DFT results

| Compound | Space group | Theory | CBM effective mass [mₑ] |
|---|---|---|---|
| Mg2GeSe4 | I-42m, #121 | r2SCAN+rVV10 | 0.79 |
| Y3InO6 | Cmc2_1, #36 | r2SCAN | 0.50 |
| MgSnF4 | Cmc21 | r2SCAN | 0.77 |
| K3NdAc2Se6 | C2/m | r2SCAN+rVV10 | 0.57 |
| CaLaO2(O2) | Cm | r2SCAN | 3.00 |
| LaCu3Cr4O12 | Im-3 | r2SCAN+U | 4.20 |
| NaCaMnCl5 | C2/c, #15 | r2SCAN+U+rVV10 | 1.10 |
| ordered Mg0.5Cd0.5S | I-42d, #122 | r2SCAN | 0.25 |
| (NH4)(N3) | Pmna, #53 | r2SCAN+rVV10 | 1.40 |
| SnTa2O6 | C2/m, #12 | r2SCAN | 1.20 |
| EuPtSbO6 | P-31c | r2SCAN | 8.60 |
| NaBa3TaO6 | R-3c, #167 | r2SCAN | 1.00 |
| Li3ScI6 | C2 | r2SCAN+rVV10 | 3.50 |
| ordered TlI0.4Cl0.6 | C2/m, #12 | r2SCAN+rVV10 | 0.34 |
| RbMnCr2O8 | P-1, #2 | r2SCAN+U | 11.00 |
| Cs2RbAu3Bi2 | R-3m, #166 | r2SCAN+rVV10 | 0.43 |
| C6H13NO4 | P2/c, #13 | r2SCAN+rVV10 | 2.80 |
| Rb2ThCl8 | C2/m | r2SCAN+rVV10 | 40.00 |
| C22H26Cl2N6Pd | P-1 | r2SCAN+rVV10 | 14.00 |
| Na2MgNiF6 | P2_1/c, #14 | r2SCAN+U | 23.00 |
| Rb2ReBr4F2 | C2/m, #12 | r2SCAN+rVV10 | 15.00 |
| In6Br5Cl | Immm | r2SCAN+rVV10 | 0.18 |
| chenite (Pb4Cu(SO4)2(OH)6) | - | r2SCAN | 37.00 |
| half-Heusler HoPtSb | - | r2SCAN | 0.07 |